ωB97M-V/SMD//B3LYP-D4 predicts that the second transition state in the aqueous cleavage of the Si-H bond of SiF3-H by NH2O⁻ (3 further explicit waters, etchant at 1 mol/L, associative path; at this point: Si-O forms) has a Si-H Wiberg bond order (bond to the leaving group) of 0.78, an intrinsic atomic orbital charge on the central Si of 1.75 e, an intrinsic atomic orbital charge on the leaving H of -0.29 e and a Si-O Wiberg bond order (forming bond) of 0.06.
ωB97M-V/SMD//B3LYP-D4 gives the second transition state in the aqueous cleavage of the Si-H bond of Si(SiH3)(OH)2-H (a cluster model of silicon) by NH2O⁻ (3 further explicit waters, etchant at 1 mol/L, associative path; at this point: Si-H breaks) a Si-H Wiberg bond order (bond to the leaving group) of 0.10, an intrinsic atomic orbital charge on the central Si of 1.47 e and an intrinsic atomic orbital charge on the leaving H of -0.53 e.
ωB97M-V/SMD//B3LYP-D4 gives the transition state in the aqueous oxidation of the Si-H bond of SiH(OH)2-H by H2O2 (3 further explicit waters, etchant at 1 mol/L, one-step oxidation; at this point: Si-O forms, H-O forms, Si-H breaks and O-O breaks) a Si-H Wiberg bond order (bond to the leaving group) of 0.68, an intrinsic atomic orbital charge on the central Si of 1.39 e, an intrinsic atomic orbital charge on the leaving H of -0.21 e and a Si-O Wiberg bond order (forming bond) of 0.41.
ωB97M-V/SMD//B3LYP-D4 predicts that the first intermediate in the aqueous oxidation of the Si-H bond of SiF3-H by ClO⁻ (3 further explicit waters, etchant at 1 mol/L, multistep oxidation; at this point: adduct) has a Si-H Wiberg bond order (bond to the leaving group) of 0.80, an intrinsic atomic orbital charge on the central Si of 1.77 e, an intrinsic atomic orbital charge on the leaving H of -0.24 e and a Si-O Wiberg bond order (new bond) of 0.50.